| crystal | symmetry | case | functional | remark | result |
|---|---|---|---|---|---|
| Zr3Ag5 | P4/mmm | (110) surface, 9.4 Å film | DFT-r2SCAN | - | workfunction 4.2 eV |
| CaMg8Rh4 intermetallic | C2/m, #12 | neutral Va_Mg (next to 1 Ca, 5 Mg and 4 Rh), supercell size: 26 atoms | DFT-r2SCAN | - | density of states within about 0.4 eV of the Fermi energy 0.477 states/eV per atom |
| CoTeI | Pmmn, #59 | - | GAM | doubtful: it includes the strain energy of another functional's geometry | formation enthalpy 0.1 eV/atom |
| Sc2PdCu intermetallic | P4/mmm, #123 | neutral Va_Sc, 32-atom supercell, referenced to the pure elements | DFT-HSE06 | doubtful: it includes the strain energy of another functional's geometry | formation energy E_f 2.4 eV |
| ZrTi5N6 | P4/mmm | neutral N vacancy (site 2 of 4), 48-atom cell | DFT-r2SCAN | - | average nearest-neighbor outward relaxation at the defect site 0.084 Å; maximum host-atom displacement Δr_max 0.097 Å |
| Mg5YAg6 intermetallic | P2/m, #10 | (001)-oriented surface, thickness t = 7.1 Å | optB88-vdW | - | workfunction 4.1 eV |
| Hf3FePt12 intermetallic | P4/mmm, #123 | neutral Fe_Hf (site 1 of 2), supercell size: 32 atoms | DFT-r2SCAN | - | average nearest-neighbor outward relaxation at the defect site -0.019 Å; maximum host-atom displacement Δr_max 0.073 Å |
| Ca3Pd | Pnma | (010) surface, 9.6 Å film | DFT-HSE06 | - | calculated band gap 0.0 eV |
| SrAu2Al2 intermetallic | I4/mmm, #139 | - | DFT-PBEsol | - | density of states within about 0.2 eV of the Fermi energy 0.501 states/eV per atom |
| Nb4W3 intermetallic | R-3m, #166 | (0001)-oriented surface, thickness t = 13.0 Å | r²SCAN+SOC | - | workfunction 4.2 eV |
| Hf2CN4 | P-3m1, #164 | - | DFT-PBEsol | - | hole conductivity effective mass (directional harmonic mean) 1.323 m_0; modulus of rigidity (Hill average) 32.58 GPa; Hill Young's modulus E_H 92.08 GPa; C11 232.8 GPa; C12 163.7 GPa |
| Ca4Mg intermetallic | P-421c, #114 | - | SevenNet-l3i5 (machine-learned potential) | - | average volume per atom 40 Å³/atom |